Calculated properties

[r2SCAN] In3NpCl7 (space group Cm), 237Np Mössbauer spectrum: isomer shift against NpAl2 (Np) = 0.00 mm/s
[r2SCAN+rVV10] barium palladium antimonide BaPdSb (space group P6̄m2): field gradient Vzz (Ba) = -6.64 ×10²¹ V/m², field gradient's asymmetry (Ba) = 0.00, quadrupole coupling size (Ba) = 37.9 MHz, highest NQR line (Ba) = 18.9 MHz, field gradient Vzz (Pd) = 5.81 ×10²¹ V/m², field gradient's asymmetry (Pd) = 0.00